Within PET-OMat-S (machine-learned potential), ordered Hf₀.₅Ti₀.₅ (space group C2/m, no. 12) is found to have a mixing enthalpy (reference states: Hf and Ti, both in space group P63/mmc) of 37.03 meV/atom.